Calculated properties

According to GGA-PBEsol, a foreign Sn atom on the (111) crystal face of Cu (Fm-3m) (substitutional Sn in the topmost Cu layer midway between close-packed steps (type B, triangular microfacet), Sn–Sn spacing 7.6 Å in the step direction, unreconstructed vicinal (332) with 11.7 Å terraces) has a height relative to the unrelaxed terrace of 0.52 Å and a nearest Sn–Cu separation of 2.62 Å.